First-principles data

formula & symmetry & case & method & result & measured \\
\hline
cubic perovskite strontium stannate & - & - & DFT (PBEsol) & cell length a 4.055 Å; mass density 6.333 g/cm³; mean nearest-neighbour distance 2.196 Å & SrSnO3 (perovskite, Pnma): density 6.434 g/cm³ (from unit-cell volume) \\
GeSi2O6 & C222 & uniaxial strain ε = +2% along [001] & DFT (PBEsol) & cell length a 5.106 Å; cell parameter along the b axis 8.959 Å; cell length c 5.782 Å; mass density 2.823 g/cm³; mean nearest-neighbour distance 1.632 Å; shortest O nearest-neighbour distance 1.616 Å & - \\
Rb3TaNb2O9 & Cm & - & DFT (PBEsol) & cell length a 5.734 Å; cell parameter along the b axis 5.724 Å; cell length c 12.15 Å; mass density 6.387 g/cm³; mean nearest-neighbour distance 2.088 Å; angle β between the conventional lattice vectors a and c 90.12 degrees & - \\
Pt3Zn3Sn2 & Pmm2 & -2% biaxial strain in the (010) plane & DFT (PBEsol) & cell length a 4.005 Å; cell parameter along the b axis 5.895 Å; cell length c 5.629 Å; mass density 12.73 g/cm³; mean nearest-neighbour distance 2.626 Å; shortest Sn nearest-neighbour distance 2.743 Å & - \\
Fe4Ni3 & Immm & -3.6% biaxial strain in the (001) plane & DFT (PBEsol) & cell length a 2.388 Å; cell parameter along the b axis 3.372 Å; cell length c 18.03 Å; mass density 9.140 g/cm³; mean nearest-neighbour distance 2.388 Å; shortest Ni nearest-neighbour distance 2.388 Å & - \\
PbSiAs2 & R3m & -0.75% biaxial strain parallel to (0001) & PBE+D3(BJ) & cell length a 3.849 Å; cell length c 26.03 Å; mass density 5.747 g/cm³; mean nearest-neighbour distance 2.464 Å; shortest As nearest-neighbour distance 2.327 Å; maximum distance from As to its first-shell neighbors 2.455 Å & - \\
In2Al4NSb5 & P3m1 & at 6 GPa & DFT (PBEsol) & cell length a 4.094 Å; cell length c 20.71 Å; mass density 5.305 g/cm³; mean nearest-neighbour distance 2.448 Å; shortest Al nearest-neighbour distance 1.835 Å; maximum distance from Al to its first-shell neighbors 2.607 Å & - \\
NaLiNb2O6 & Cmmm & - & DFT (PBE) & cell length a 7.717 Å; cell parameter along the b axis 7.761 Å; cell length c 3.966 Å; mass density 4.358 g/cm³; mean nearest-neighbour distance 2.083 Å & - \\
BiSbSe3 & Pnma & uniaxial strain ε = -3% along [010] & PBE+D3(BJ) & cell length a 11.66 Å; cell parameter along the b axis 3.931 Å; cell length c 11.57 Å; mass density 7.104 g/cm³; mean nearest-neighbour distance 2.735 Å; shortest Sb nearest-neighbour distance 2.650 Å & - \\
Ti3NiSi4 & Pmc21 & - & DFT (PBE) & cell length a 3.647 Å; cell parameter along the b axis 9.616 Å; cell length c 6.555 Å; mass density 4.545 g/cm³; mean nearest-neighbour distance 2.441 Å; shortest Si nearest-neighbour distance 2.381 Å & - \\
HoCoCd2Ga3 & P-4m2 & -1.5% biaxial strain parallel to (001) & DFT (PBE) & cell length a 4.298 Å; cell length c 7.289 Å; mass density 8.113 g/cm³; mean nearest-neighbour distance 2.695 Å; shortest Cd nearest-neighbour distance 2.603 Å; maximum distance from Cd to its first-shell neighbors 3.057 Å & - \\
Mg3Al2N4 & C2/c & uniaxial strain ε = -3% along [001] & DFT (PBE) & cell length a 10.03 Å; cell parameter along the b axis 7.375 Å; cell length c 5.326 Å; mass density 3.085 g/cm³; mean nearest-neighbour distance 1.975 Å; shortest Al nearest-neighbour distance 1.860 Å & unstrained Mg3Al2N4 (hexagonal): density 3.05 g/cm³ \\
CuAu-ordered Ga0.5Al0.5As & - & uniaxial strain ε = +1% along [001] & DFT-LDA & cell length a 3.970 Å; cell length c 5.680 Å; mass density 4.573 g/cm³; mean nearest-neighbour distance 2.440 Å; shortest Al nearest-neighbour distance 2.443 Å; maximum distance from Al to its first-shell neighbors 2.443 Å & - \\
In5P3As2 & Cm & -1.5% uniaxial strain along [001] & r2SCAN meta-GGA & cell length a 14.02 Å; cell parameter along the b axis 4.250 Å; cell length c 10.21 Å; mass density 5.100 g/cm³; mean nearest-neighbour distance 2.564 Å; shortest As nearest-neighbour distance 2.618 Å & - \\
WTeMo2O12 & Cm & -1.5% biaxial strain parallel to (001) & DFT (PBEsol) & cell length a 10.53 Å; cell parameter along the b axis 10.53 Å; cell length c 3.901 Å; mass density 5.337 g/cm³; mean nearest-neighbour distance 1.808 Å; shortest W nearest-neighbour distance 1.774 Å & - \\
Ge3Si3P8 & P-6 & - & DFT (PBEsol) & cell length a 9.783 Å; cell length c 3.735 Å; mass density 2.950 g/cm³; mean nearest-neighbour distance 2.276 Å & - \\
W3S5Se & - & sheet & r2SCAN meta-GGA & cell length a 3.204 Å; cell parameter along the b axis 16.64 Å; mean nearest-neighbour distance 2.421 Å; vertical height h between the lowest and highest atoms 3.296 Å; shortest S nearest-neighbour distance 2.404 Å; maximum distance from S to its first-shell neighbors 2.415 Å & - \\
MnFeNi6 & P4/mmm & - & DFT (PBE) & cell length a 5.028 Å; cell length c 3.561 Å; mass density 8.540 g/cm³; mean nearest-neighbour distance 2.499 Å; shortest Fe nearest-neighbour distance 2.503 Å; maximum distance from Fe to its first-shell neighbors 2.514 Å & - \\
ordered Ge1.5Si1.5N4 & C2 & uniaxial strain ε = +2.4% along [001] & DFT-LDA & cell length a 9.388 Å; cell parameter along the b axis 6.547 Å; cell length c 6.701 Å; mass density 4.761 g/cm³; mean nearest-neighbour distance 1.759 Å; shortest Si nearest-neighbour distance 1.730 Å & - \\
TaNbV2O8 & P-1 & FM & DFT (PBE) & cell length a 4.744 Å; cell parameter along the b axis 5.596 Å; cell length c 5.610 Å; mass density 6.214 g/cm³; mean nearest-neighbour distance 1.997 Å & - \\
Fe3Ni3AlSb & Amm2 & -1.5% biaxial strain parallel to (001) & DFT (PBEsol) & cell length a 4.058 Å; cell parameter along the b axis 5.045 Å; cell length c 9.218 Å; mass density 8.664 g/cm³; mean nearest-neighbour distance 2.449 Å; shortest Al nearest-neighbour distance 2.502 Å & - \\
C3Si2 & R3m & -1% biaxial strain parallel to (11-20) & DFT (PBEsol) & cell length a 2.971 Å; cell length c 37.15 Å; mass density 3.213 g/cm³; mean nearest-neighbour distance 1.719 Å; shortest C nearest-neighbour distance 1.524 Å; maximum distance from C to its first-shell neighbors 1.868 Å & - \\
CoPd5Tl2B2 & P4/mbm & - & DFT (PBE) & cell length a 10.04 Å; cell length c 2.984 Å & - \\
copper & - & under 16 GPa & DFT (PBEsol) & cell length a 3.474 Å; mass density 10.07 g/cm³; mean nearest-neighbour distance 2.456 Å; shortest Cu nearest-neighbour distance 2.456 Å; maximum distance from Cu to its first-shell neighbors 2.456 Å; relative change in volume ΔV/V_0 -7.623 % & Cu (fcc, Fm-3m) at ambient pressure: a = 3.61 Å (298 K), density 8.89 g/cm³ (293 K) \\